{"formula": "aqueous equilibrium HI ⇌ I⁻ + H⁺", "xc": "r²SCAN-D4/SMD//B3LYP-D4 with no outer waters and a literature proton hydration energy", "remark": "the same calculation in ωB97M-V/SMD missed its lab check; the method's mean absolute error on like measurements is 3.4 log units", "acid ionization constant (pK_a) at 25 °C": -7.6}
{"formula": "alpha-quartz SiO₂", "case": "(Fᵢ–Hᵢ) defect complex, charge +1, spin 1/2, about C1 symmetry, nucleus: F with 1 Si at 1.63 Å, part of the defect, 2.08 Å from the atom with the most spin", "xc": "PBEsol on HSE06 geometries", "remark": "HSE06, which gave the structure, may spread the hole too far", "Voronoi spin population of the atom [electrons]": 0.160}
{"formula": "F⁻-induced Si–H bond scission in the SiGe model cluster SiH₂(GeH₃)–H in water", "case": "associative attack at 1 molar etchant, with 3 more water molecules included explicitly", "xc": "ωB97M-V/SMD//B3LYP-D4", "remark": "this method missed its lab check", "gas-phase electronic energy term in the Gibbs free energy barrier ΔG‡ at 25 °C [kJ mol⁻¹]": 6.6, "continuum solvation term of the activation Gibbs energy ΔG‡ at 25 °C [kJ mol⁻¹]": 56.4, "zero-point vibrational energy (ZPVE) contribution to the Gibbs energy of activation at 25 °C [kJ mol⁻¹]": 0.5, "thermal enthalpy term ΔH‡_therm of the Gibbs energy of activation at 25 °C [kJ mol⁻¹]": -2.1, "entropic barrier −TΔS‡ at 25 °C [kJ mol⁻¹]": 54.4}
{"formula": "clean (0001) facet of Ru", "case": "p-toluidine adsorbed, 1.01 nm² surface unit cell", "xc": "transition-state theory on optB88-vdW//r²SCAN+rVV10", "remark": "not checked against measurements", "Arrhenius activation energy for molecular desorption (250 °C) [eV]": 2.86, "common logarithm of k_des in s⁻¹ for the molecularly adsorbed species leaving intact at 150 °C": -14.1, "common logarithm of k_des in s⁻¹ for the molecularly adsorbed species leaving intact at 250 °C": -7.6, "common logarithm of k_des in s⁻¹ for the molecularly adsorbed species leaving intact at 350 °C": -3.2, "common logarithm of k_des in s⁻¹ for the molecularly adsorbed species leaving intact at 450 °C": 0.0}
{"formula": "the gas-phase dissociation NbBr4 → NbBr3 + Br", "xc": "ωB97M-V//ωB97X-D3(BJ)", "remark": "not checked against measurements", "bond strength (BDE, 0 K) [eV]": 3.32}
{"formula": "ZrF₄ (β polymorph), (100) surface", "case": "reaction ZrCl3* + F* + HCl(g) → ZrCl4* + HF(g) at a top Zr atom (originally bonded to 6 F), surface unit cell of 1.54 nm²", "xc": "HSE06-D3(BJ)//r²SCAN+rVV10", "remark": "not checked against measurements; a state may be metastable", "ΔE_uptake of the ligand [eV]": 0.68}
{"formula": "gas-phase dissociative ionization e⁻ + TaCl4(dmp) → TaCl3(dmp) + Cl⁺ + 2 e⁻", "case": "dmp: 3-dimethylaminopropyl", "xc": "PBE0-D3(BJ)//ωB97X-D3(BJ)", "remark": "not checked against measurements", "0 K thermochemical limit for the reaction [eV]": 16.77}
{"formula": "the gas-phase dissociation SiI(NMe2)⁻ → Si(NMe2) + I⁻", "xc": "ωB97M-V//ωB97X-D3(BJ)", "remark": "not checked against measurements", "D(0 K) [eV]": 0.71}
{"formula": "OH adsorbed on Si/Ti-terminated Ti₅Si₃(0001)", "case": "1.44 nm² surface supercell", "xc": "optB88-vdW//rev-vdW-DF2", "remark": "not checked against measurements; its magnetic state may differ from rev-vdW-DF2's", "average formation energy per adsorbate with respect to H₂O and H₂ gases, 4.2 adsorbates/nm² [eV]": -1.84, "average formation energy per adsorbate with respect to H₂O and H₂ gases, 6.3 adsorbates/nm² [eV]": -1.58}
{"formula": "Cu", "sg": "Fm-3m, #225", "case": "C at a vacancy trap site", "xc": "r²SCAN+rVV10 on rescaled r²SCAN geometries", "remark": "not checked against measurements", "log10 of the vacancy-to-host-atom ratio at which half of the carbon is trapped at 100 °C": -4.1, "log10 of the vacancy-to-host-atom ratio at which half of the carbon is trapped at 400 °C": -2.8, "log10 of the vacancy-to-host-atom ratio at which half of the carbon is trapped at 800 °C": -2.2}
{"formula": "short-circuited Al(111)/wurtzite Al₀.₆₇Sc₀.₃₃N(0001)/Al(111) capacitor", "case": "8 cation planes thick, ordered alloy with zigzag chains of the rarer cation, fcc Al strained to fit the film, abrupt single-domain model, with 1/3 N removed for each outermost cation at its top interface, polarized away from the top interface, at the interface that the polarization points toward", "xc": "r²SCAN+rVV10", "remark": "not checked against measurements", "area density of Al···Al contacts spanning the film–electrode interface [per nm²]": 3.6, "minimum Al–Al contact distance across the film/electrode interface [Å]": 2.75, "⟨d⟩ of Al(film)–Al(electrode) contacts [Å]": 2.75, "density of atomic contacts across the interface between film-side Sc and electrode-side Al [per nm²]": 10.9, "shortest Sc(film)–Al(electrode) distance [Å]": 3.05, "average length of interfacial contacts between Sc atoms of the film and Al atoms of the electrode [Å]": 3.12}
{"formula": "one Ag atom on a free-standing graphene membrane from which one C atom has been removed", "xc": "rev-vdW-DF2 on r²SCAN+rVV10 geometries", "remark": "not checked against measurements", "Eb for penetration through the sheet, from the landing site [eV]": 2.94, "activation energy for penetration of the sheet from its lowest-energy site [eV]": 2.86}
{"formula": "polar dissociation of an isolated Te(CF₃)Cl molecule to Te(CF₃)⁺ and Cl⁻ by electron impact", "xc": "PBE0-D3(BJ)//ωB97X-D3(BJ)", "remark": "not checked against measurements", "0 K thermochemical limit for the reaction [eV]": 8.25}
{"formula": "bare amorphous InGaZnO4", "case": "C atom (bonded to 3 H and N; one of 8 alike) of intact adsorbed Zr(NMe2)4, coverage 0.86 per nm²", "xc": "r²SCAN+rVV10", "remark": "one small patch, and a learned potential made the glass; partly dissociated, with a bond stretched by over 18%", "shortest C-H bond distance [Å]": 1.09, "length of the longest carbon–hydrogen bond [Å]": 1.10, "bond length d(C-N) [Å]": 1.47, "height relative to the topmost heavy atom of the surface before adsorption [Å]": 0.8}
{"formula": "Ce-doped polar orthorhombic ZrO₂ (Pca2₁) with Ce on 6.25% of cation sites", "case": "-3% biaxially strained (001) film, disorder represented by a single Zr₃₀Ce₂O₆₄ SQS, concerted polarization flip via Pbcm as the oxygens pass between cations from one side of their plane to the other", "xc": "HSE06 on r²SCAN+rVV10 geometries", "remark": "not checked against measurements", "polarization switching barrier [meV per formula unit]": 118.2}
{"formula": "monoclinic HfO₂", "sg": "P2₁/c, #14", "case": "Ni_{Hf} center", "xc": "r²SCAN with HSE06 band edges", "remark": "less sure for a partly filled d or f shell; a charge may not be stable; an unsure finite-size correction; the host's gap may be too narrow; this method missed its lab check", "(−3/−4) thermodynamic transition level above the valence band edge [eV]": 5.66, "(−3/−4) thermodynamic transition level below the conduction band edge [eV]": 0.02}
{"formula": "aqueous Si-Si cleavage reaction between H₃PO₄ and the Si(SiH₃)(OH)₂-SiH₃ cluster model of silicon", "case": "with 3 extra water molecules treated explicitly, 1 mol L⁻¹ etchant, direct pathway involving no adduct", "xc": "LC-ωPBE-D3(BJ)/SMD//B3LYP-D4", "remark": "this method missed its lab check; the change with temperature is unreliable", "log10 k (Eyring, per bond, k in s⁻¹, 80 °C, 1 M etchant)": -4.7, "log10 k (Eyring, per bond, k in s⁻¹, 160 °C, 1 M etchant)": -3.5}
{"formula": "N dangling bond (backed by two Si) with added H near the interface of SiO2 on Si3N4", "case": "a-Si₃N₄ side of interface 2, d = 6.6 Å", "xc": "DFT (r2SCAN)", "remark": "one site in one model; a lower structure may be missing; not checked against measurements", "E_bind of H (isolated-atom reference, positive = stable against loss of the atom), same charge +1 with and without the atom [eV]": 4.06, "E_bind of H (isolated-atom reference, positive = stable against loss of the atom), same charge 0 with and without the atom [eV]": 4.59, "binding energy of H relative to a free H atom (positive if bound), Fermi level at the VBM of amorphous Si₃N₄ [eV]": 4.35, "energy released on binding a free H atom, with the Fermi level at mid-gap of amorphous Si₃N₄ [eV]": 3.76, "binding energy with respect to atomic H (positive = exothermic binding) at EF = EC of amorphous Si₃N₄ [eV]": 1.98}
{"formula": "transition state of the gas-phase oxidative addition Ir(acac)(CO)2 + SiH2Cl2 → IrH(SiHCl2)(acac)(CO)2", "case": "singlet path; acac: acetylacetonate", "xc": "ωB97X-D3(BJ)", "breaking Si–H bond length [Å]": 1.56, "Mayer bond index of the breaking Si···H bond": 0.74, "r_Ir–Si (forming bond) [Å]": 2.53, "Mayer bond index for the forming Ir-Si bond": 0.48, "r_Ir–H (forming bond) [Å]": 1.93, "Mayer bond index for the forming Ir-H bond": 0.19}
{"formula": "O vacancy with added F near the amorphous SiO₂/amorphous InGaZnO₄ interface", "case": "a-SiO₂ side of interface 1, d = 0.3 Å", "xc": "hybrid DFT (HSE06)", "remark": "one site in one model; shallow levels aren't counted", "most stable charge state over the full EF range of the a-InGaZnO₄ bandgap [e]": 1}
{"formula": "SiMe4 adsorbed on Si(111), with one CH3 on each top Si atom", "case": "not dissociated, surface concentration 0.87E14 cm-2", "xc": "rev-vdW-DF2//r²SCAN+rVV10", "remark": "not checked against measurements", "adsorbate binding energy Eb (more negative = stronger binding) [eV]": -0.27}
{"formula": "non-crystalline SiCN hydrogenated to 39 at.% H (cell formula Si₃₆N₂₂C₂₈H₅₄)", "case": "reaction Si-N + HCl → Si-Cl + H-N of one molecule with one Si-N bond, one Si–N bond (1.77 Å) selected for a low-lying TS, with 2 N and 2 C on the attacked Si, and 1 H and 2 Si on the leaving N, whose other bonds make angles of 116° and 118° with it", "xc": "r²SCAN+rVV10", "remark": "this method missed its lab check on reaction energies; the glass is a bond-switching model; the molecule falls apart with no barrier; the attacked bond doesn't fully break", "ΔG of reaction at 25 °C, 1 bar per gas [eV]": -0.27, "ΔG of reaction at 400 °C, 1 bar per gas [eV]": 0.31, "ΔG of reaction at 900 °C, 1 bar per gas [eV]": 1.08}
{"formula": "Ge (Fd-3m) doped with 0.781 at.% substitutional C (3.4×10²⁰ cm⁻³)", "case": "periodically repeated neutral dopants, lattice constants fixed at the undoped r2SCAN values, no SOC, L-point conduction band edge", "xc": "DFT (r2SCAN)", "remark": "not checked against measurements", "free carriers per dopant in the host bands": 0.00}
{"formula": "aqueous scission of the silicon–germanium bond in Si(GeH₃)(OH)₂-GeH₃ (a molecular model for SiGe) by HF in the presence of H₃O⁺", "case": "3 more waters included explicitly, 1 mol dm⁻³ etchant with its components already associated, proceeds associatively", "xc": "ωB97M-V/C-PCM//B3LYP-D4", "remark": "this method missed its lab check; in ωB97M-V/SMD it lies below a neighboring minimum, so is no barrier from that side", "Gibbs free energy of TS3 (2 H transfers) relative to the separated reactants at 25 °C [kJ mol⁻¹]": 81.7}